We ran r2SCAN on EuCrTeO6 in P-31c and found that its arithmetic mean of the phonon frequencies is 374 cm-1, its equivalent Debye temperature for the first phonon frequency moment is 717 K, its width of the largest phonon bandgap is 37 cm-1, its energy of zero-point lattice vibrations is 69.5 meV per atom and its specific heat at constant volume at 298 K is 0.392 J/g·K.

When Gd5Lu3O12 in I212121 is calculated with r2SCAN, the centroid of the Gd-projected phonon DOS is 148 cm-1, the centroid of the Lu-projected phonon DOS is 134 cm-1 and the centroid of the O-projected phonon DOS is 398 cm-1.

We ran r²SCAN+rVV10 on ZnInAlTe4 in I-4 and found that its centroid of the Zn-projected phonon DOS is 135 cm-1, its centroid of the In-projected phonon DOS is 118 cm-1, its centroid of the Al-projected phonon DOS is 280 cm-1 and its centroid of the Te-projected phonon DOS is 105 cm-1.

We ran r²SCAN+rVV10 on ordered Ba0.5Ca0.5AgAs in P-3m1 and found that its centroid of the Ba-projected phonon DOS is 86 cm-1, its centroid of the Ca-projected phonon DOS is 158 cm-1, its centroid of the Ag-projected phonon DOS is 94 cm-1 and its centroid of the As-projected phonon DOS is 136 cm-1.